cubic La2O3 [Ia-3], platinum interstitial defect, with the pure elements as reservoirs / HSE06 (remark: a lower state may be missing; a hybrid suits this metal reservoir poorly; not checked against measurements) / formation energy for EF in the middle of the band gap: 2.32 eV / stable charge state q at midgap EF: 0.00 e / E_form at the VBM (q = +4): -4.93 eV / E_form at the VBM (q = +2): -2.01 eV / E_form at the VBM (q = 0): 2.32 eV
baddeleyite-type HfO2, niobium incorporated on the hafnium sublattice complexed with an oxygen-site vacancy, charge -1, spin 1, on the O site with 4 Hf at a mean 2.20 Å, about C1 symmetry, nucleus: Hf with 7 O at 2.04 to 2.26 Å, 3.41 Å from the atom with the most spin / PBEsol on HSE06 geometries (remark: hardly checked against measurements for such a metal; the isotropic part lacks core polarization) / ¹⁷⁷Hf Fermi contact hyperfine interaction: 10.6 MHz / axial part (A∥ − A_iso)/2 of the ¹⁷⁷Hf hyperfine tensor: -0.20 MHz